Calculated properties

V2Rh3In (#123)
functional: r2SCAN
⟨V_Bader⟩(V): 9.7 Å3
⟨V_Bader⟩(Rh): 17.6 Å3
⟨V_Bader⟩(In): 15.4 Å3